ωB97M-V/SMD//B3LYP-D4 predicts that the aqueous cleavage of the Si-Si bond of SiH2-SiH2 in the ring SiH2(SiH2)3 (a cluster model of amorphous silicon) by F⁻ (explicit solvation by 3 further H2O, 1 mol dm⁻³ etchant, by an associative mechanism) (remark: this method missed its lab check) has a free energy of the H-transfer transition state TS4 relative to the isolated reactants at 25 °C of 48.7 kJ/mol and a relative Gibbs energy of the post-reaction complex (25 °C, separated reactants as zero) of -78.4 kJ/mol. r2SCAN+rVV10//rev-vdW-DF2 predicts that the reaction HI* + O* → OH* + I* on Co(0001) (remark: not checked against measurements) has a ΔE_rxn (species adsorbed separately) of -2.15 eV. RPBE gives phosphorus at the coincidence-lattice interface of iridium (111) with the nitrogen-terminated (111) face of TiN (1 solute per 1.02 nm², 16:13 surface unit cell match, twist angle 13.9°, TiN strain 0.8% and 0.8%) (remark: the same calculation in r2SCAN missed its lab check; an idealized interface, with no sites tried inside the TiN) a Δ(2γ_int) per solute atom in the Rice-Wang model, solute on the TiN fracture surface (negative = embrittling) of -0.04 eV. RPBE//rev-vdW-DF2 predicts that SiCl3CH3 adsorbed on Si-terminated tetragonal MoSi2(112) (remark: the same calculation in rev-vdW-DF2 missed its lab check) has a binding energy to the surface (negative if bound) of 0.21 eV and an energy of formation from CH4(g), SiH4(g), HCl(g) and H2(g) of -1.75 eV. LDA gives Gd-substituted polar orthorhombic HfO2 with Gd on 12.5% of cation sites and 3.12% of the O sites vacant to compensate it (one Hf28Gd4O62 quasi-random supercell as a single-domain (001) film, equibiaxial strain of -2%, Voigt axes set with 1 on the long axis and 3 on the polarization vector counted from the fluorite structure) (remark: not checked against measurements; functionals disagree widely) a piezoelectric coefficient e33 of -0.62 C/m². r2SCAN+rVV10//rev-vdW-DF2 predicts that the step SiH4* + Cl* → SiH3* + HCl* on CoSi2(111) with Si termination (remark: the same calculation in rev-vdW-DF2 missed its lab check; an adsorbed state has a lower form, perhaps behind a barrier; only an estimate, as no saddle converged) has an E_act vs. separately adsorbed reactants of 0.50 eV. unimolecular rate theory on PBE0-D3(BJ) predicts that gaseous MoH2Cp2 (partial pressure 10 Pa in 100 Pa of N2) (remark: the same calculation in ωB97M-V missed its lab check on main-group rates; the fastest channel needs a change of spin, so may be far slower) has an upper bound on the total one-step unimolecular decomposition rate constant, as log10(k/s⁻¹), at 100 °C of -6.5, an upper bound on the total one-step unimolecular decomposition rate constant, as log10(k/s⁻¹), at 200 °C of -1.9, an upper bound on the total one-step unimolecular decomposition rate constant, as log10(k/s⁻¹), at 300 °C of 1.2, an upper bound on the total one-step unimolecular decomposition rate constant, as log10(k/s⁻¹), at 400 °C of 3.3 and a lower-limit temperature for total one-step unimolecular decomposition at 0.01 s⁻¹ of 195 °C. binary-encounter-Bethe (BEB) theory on Hartree-Fock orbitals with an ωB97M-V threshold gives gaseous TiCpBr (name: bromo(cyclopentadienyl)titanium) (remark: not checked against measurements; Hartree-Fock's electronic state may differ from DFT's) a total ionization cross section at an incident electron energy of 50 eV of 17.4 Å², a total ionization cross section at an incident electron energy of 70 eV of 18.2 Å², a total ionization cross section at an incident electron energy of 100 eV of 17.5 Å², a total ionization cross section at an incident electron energy of 200 eV of 13.8 Å², a total ionization cross section at an incident electron energy of 500 eV of 8.04 Å² and a total ionization cross section at an incident electron energy of 1000 eV of 4.87 Å². PBE0-D3(BJ)//ωB97X-D3(BJ) predicts that the gas-phase electron-impact dissociative ionization e + AlH3(NH3) → AlH2(NH3)⁺ + H + 2e (remark: not checked against measurements) has a thermodynamic energy threshold E_thr at 0 K of 9.16 eV. HSE06 gives an O vacancy in a stack of orthorhombic Hf0.5Zr0.5O2 between TiN(111) electrodes with 5.6 more O per nm² (7.1 Å from the electrode's outer plane at interface 1, in the orthorhombic Hf0.5Zr0.5O2, at a site bonded to 2 Hf + 1 Zr, 6.3×10¹³ per cm²) (remark: one site in one model; includes a false magnetism of the electrode; not checked against measurements) an E^f at E_F of the metal electrode, vs. O2 molecules of 6.10 eV, an energy to transfer this site's O into an inner interstitial site of the electrode (negative if energetically favourable) of 7.18 eV, a scavenging energy for moving this site's O into an existing N vacancy in the electrode (negative = favourable) of 1.65 eV and an energy change on moving this site's O atom to the closer interface (negative if energetically favorable) of 1.71 eV. scalar-relativistic Hartree-Fock gives an isolated system of one neutral nitrogen atom and one neutral palladium atom (energies in the center-of-mass system, collision at zero impact parameter, lowest state found) (remark: not checked against measurements) a r_min at 3 eV of 1.486 Å, a r_min at 10 eV of 1.258 Å, a r_min at 30 eV of 1.046 Å, a r_min at 100 eV of 0.819 Å, a r_min at 300 eV of 0.632 Å and a r_min at 1000 eV of 0.431 Å. r2SCAN-D4//ωB97X-D3(BJ) gives the gas-phase dissociative ionization e⁻ + ZnMe(CH2tBu) → ZnMe⁺ + CH2tBu + 2 e⁻ (remark: not checked against measurements) a thermodynamic energy threshold E_thr at 0 K of 10.24 eV.